Relaxed structures from a DFT study of Hf(NH)Br4 adsorbed on Hf/N-terminated HfN(100)

They can include metastable forms and reference structures, such as a clean host or a free molecule. Learned potentials proposed many of the starting structures, and made any amorphous part.

A slab (Br4HHf41N41), relaxed in rev-vdW-DF2 with the first 40 atoms held:
87
Lattice="10.1277 0 0 0 10.1277 0 0 0 25" pbc="T T F"
N 0.01 0 6
Hf 5.074 0 6
N 3.048 1.013 6
Hf 8.112 1.013 6
Hf 1.023 2.026 6
N 6.087 2.026 6
Hf 4.061 3.038 6
N 9.125 3.038 6
N 2.035 4.051 6
Hf 7.099 4.051 6
Hf 0.01 5.064 6
N 5.074 5.064 6
Hf 3.048 6.077 6
N 8.112 6.077 6
N 1.023 7.089 6
Hf 6.087 7.089 6
N 4.061 8.102 6
Hf 9.125 8.102 6
Hf 2.035 9.115 6
N 7.099 9.115 6
Hf 0.01 0 8.265
N 5.074 0 8.265
Hf 3.048 1.013 8.265
N 8.112 1.013 8.265
N 1.023 2.026 8.265
Hf 6.087 2.026 8.265
N 4.061 3.038 8.265
Hf 9.125 3.038 8.265
Hf 2.035 4.051 8.265
N 7.099 4.051 8.265
N 0.01 5.064 8.265
Hf 5.074 5.064 8.265
N 3.048 6.077 8.265
Hf 8.112 6.077 8.265
Hf 1.023 7.089 8.265
N 6.087 7.089 8.265
Hf 4.061 8.102 8.265
N 9.125 8.102 8.265
N 2.035 9.115 8.265
Hf 7.099 9.115 8.265
Hf 5.087 0.015 10.514
Hf 8.101 1.05 10.519
Hf 1.01 2.036 10.514
Hf 4.102 3.05 10.518
Hf 10.093 5.059 10.517
Hf 3.062 6.067 10.513
Hf 6.107 7.051 10.517
Hf 9.11 8.081 10.519
Hf 2.034 9.116 10.511
N 0 0 10.566
N 3.05 1.022 10.565
N 6.091 2.027 10.574
N 9.129 3.041 10.562
N 2.034 4.051 10.572
N 5.073 5.064 10.562
N 8.111 6.08 10.573
N 1.021 7.081 10.565
N 4.073 8.101 10.568
N 7.1 9.116 10.569
Hf 7.103 4.057 10.663
Hf 3.049 1.008 12.704
Hf 2.037 4.049 12.703
Hf 1.034 7.098 12.699
Hf 4.055 8.108 12.701
Hf 7.095 9.128 12.705
Hf 0.018 10.124 12.702
N 8.123 0.994 12.782
N 1.055 2.016 12.777
N 4.041 3.028 12.783
Hf 9.162 3.011 12.824
N 0.038 5.075 12.765
Hf 5.03 5.076 12.824
N 3.019 6.089 12.775
N 6.073 7.118 12.766
N 9.134 8.124 12.818
N 2.037 9.117 12.844
N 5.065 10.101 12.782
Hf 6.07 1.994 12.85
Hf 8.131 6.12 12.973
N 7.1 4.055 13.068
N 8.069 5.995 15.041
Hf 7.196 4.242 15.395
Br 5.915 1.671 15.527
Br 9.504 2.832 15.508
Br 4.68 5.237 15.508
H 8.384 6.645 15.765
Br 7.255 4.363 17.932

A slab (Br4HHf41N41), relaxed in rev-vdW-DF2 with the first 40 atoms held:
87
Lattice="10.1277 0 0 0 10.1277 0 0 0 25" pbc="T T F"
N 0.01 0 6
Hf 5.074 0 6
N 3.048 1.013 6
Hf 8.112 1.013 6
Hf 1.023 2.026 6
N 6.087 2.026 6
Hf 4.061 3.038 6
N 9.125 3.038 6
N 2.035 4.051 6
Hf 7.099 4.051 6
Hf 0.01 5.064 6
N 5.074 5.064 6
Hf 3.048 6.077 6
N 8.112 6.077 6
N 1.023 7.089 6
Hf 6.087 7.089 6
N 4.061 8.102 6
Hf 9.125 8.102 6
Hf 2.035 9.115 6
N 7.099 9.115 6
Hf 0.01 0 8.265
N 5.074 0 8.265
Hf 3.048 1.013 8.265
N 8.112 1.013 8.265
N 1.023 2.026 8.265
Hf 6.087 2.026 8.265
N 4.061 3.038 8.265
Hf 9.125 3.038 8.265
Hf 2.035 4.051 8.265
N 7.099 4.051 8.265
N 0.01 5.064 8.265
Hf 5.074 5.064 8.265
N 3.048 6.077 8.265
Hf 8.112 6.077 8.265
Hf 1.023 7.089 8.265
N 6.087 7.089 8.265
Hf 4.061 8.102 8.265
N 9.125 8.102 8.265
N 2.035 9.115 8.265
Hf 7.099 9.115 8.265
Hf 5.074 0 10.522
Hf 8.121 1.024 10.52
Hf 1.015 2.055 10.526
Hf 4.05 3.047 10.52
Hf 7.129 4.059 10.526
Hf 3.019 6.069 10.526
Hf 6.098 7.081 10.52
Hf 9.133 8.073 10.526
Hf 2.027 9.104 10.52
N 0.01 0 10.566
N 3.04 1.014 10.562
N 6.088 2.034 10.562
N 9.128 3.04 10.571
N 2.034 4.054 10.571
Hf 0.01 5.064 10.581
N 5.074 5.064 10.566
N 8.114 6.074 10.571
N 1.02 7.088 10.571
N 4.06 8.094 10.562
N 7.108 9.114 10.562
Hf 0.01 0 12.709
Hf 3.054 1.014 12.705
Hf 6.088 2.02 12.705
Hf 5.074 5.064 12.709
Hf 4.06 8.108 12.705
Hf 7.094 9.114 12.705
N 5.074 0 12.85
N 8.105 0.991 12.795
N 1.031 2.01 12.793
N 4.083 3.031 12.794
Hf 9.118 3.021 12.822
Hf 2.054 4.044 12.822
N 7.084 4.043 12.794
N 3.064 6.085 12.793
Hf 8.095 6.084 12.822
Hf 1.03 7.107 12.822
N 6.065 7.097 12.795
N 9.117 8.118 12.793
N 2.043 9.137 12.794
N 0.01 5.064 12.936
Br 8.954 2.686 15.552
Br 2.391 3.878 15.551
Br 7.761 6.25 15.552
Br 1.198 7.444 15.551
Hf 0.012 5.065 16.022
N 0.012 5.065 17.823
H 0.015 5.065 18.84
